r2SCAN+rVV10 gives Sn substituting for Si (site 5 of 5) in HfCo2NiSi5 (P3m1) (1 in 20) a density of states within about 0.4 eV of the Fermi energy of 0.351 states/eV per atom.

PBEsol predicts that PtNiSi2 (#11) has a density of states within about 0.4 eV of the Fermi energy of 0.305 states/eV per atom, a polycrystalline shear modulus in the Voigt-Reuss-Hill approximation of 82.94 GPa, a Young's modulus (Voigt–Reuss–Hill average) of 217.7 GPa, a Poisson's ratio (Hill) of 0.312, a vL (polycrystal) of 5.621 km/s and a vt (polycrystal) of 2.938 km/s.

PBEsol gives a neutral indium-site vacancy (9-fold site) in Ni3AuIn2 (#187) (periodic cell with 36 atoms) a density of states within about 0.4 eV of the Fermi energy of 0.897 states/eV per atom.

HSE06 predicts that oxygen at the nitrogen position in V4In2CN (#164) (1/4 substitution) (remark: doubtful: the cells may differ in a second way, such as a distortion that only some of them made, so their differences needn't come from the stated change) has a density of states within about 0.4 eV of the Fermi energy of 0.430 states/eV per atom.

PBEsol gives Y6AgAuZn4 (#139) a density of states within about 0.4 eV of the Fermi energy of 0.816 states/eV per atom and an enthalpy of mixing ΔH_mix from the P4/mmm end members Y3AgZn2 and Y3AuZn2 of -1.309 meV atom⁻¹.

PBEsol predicts that a neutral Mg vacancy (9-fold site) in Mg8Pd2Sn3 (Cmmm) (26-atom cell) has a density of states within about 0.4 eV of the Fermi energy of 0.363 states/eV per atom.

r2SCAN+SOC predicts that the neutral gold self-interstitial in Ni6AuAg3In2 (#156) (periodic cell with 36 atoms) has a density of states within about 0.4 eV of the Fermi energy of 0.928 states/eV per atom.

PBEsol predicts that SrCa3MgZn3 (#69) has a density of states within about 0.4 eV of the Fermi energy of 0.758 states/eV per atom and an enthalpy of mixing ΔH_mix from the I4/mmm end members Sr4MgZn3 and Ca4MgZn3 of 9.590 meV atom⁻¹.